When RuH(PF2)2(PF3)2* → Ru(PF2)2(PF3)2* + H* on Ru(0001) is calculated with rev-vdW-DF2, the breaking Ru-H bond distance at the TS is 2.26 Å, the ν‡ (magnitude of the imaginary frequency, fixed slab) is 329 cm-1, the transition-state net Bader charge of the adsorbate is -0.57 e and the E_ZPE(TS) − E_ZPE(IS) is -0.06 eV.